L21 Co<sub>2</sub>MnGe(110) surface, slab: large; BEEF-vdW, on RPBE's structures; adsorption energy ΔE_H calculated with the BEEF-vdW functional: -0.68 eV; adsorption energy ΔE_N calculated with the BEEF-vdW functional: -0.72 eV; E<sub>ads</sub>(H) − E<sub>ads</sub>(N) (BEEF-vdW): 0.04 eV
Mg<sub>22</sub>SnTe<sub>24</sub>(010) surface (space group Amm2); r²SCAN+rVV10; surface energy: 0.49 J/m2
GdTaO<sub>4</sub> (space group P2/c); HSE06; calculated minimum vertical gap between the valence and conduction bands: 6.12 eV
V3Cu4 (space group Cmme); PBEsol; magnetic moment: 0.00 Bohr magnetons per atom